First-principles data

Y:ZrO2 in the antipolar Pbca phase, 6.25 cation% Y, with compensating V_O on 1.56% of O sites, clamped to the polar phase's (111) plane at -2% biaxial strain, in its own lowest orientation, one quasi-random Zr30Y2O63 cell / r2SCAN+rVV10 / average Bader charge of Y: 2.23 e / average Bader charge of Zr: 2.68 e / average Bader charge of O: -1.35 e